formula; space group; system; method; remark; result
carbon diselenide; P42/mnm, No. 136; at 4 GPa, started as P41212; DFT-LDA; doubtful: it includes the strain energy of another functional's geometry; enthalpy relative to the P42/mnm phase 6.40 meV atom⁻¹
Lu3NbO7; Cmcm; -; r2SCAN meta-GGA; -; volume per atom 12 Å^3/atom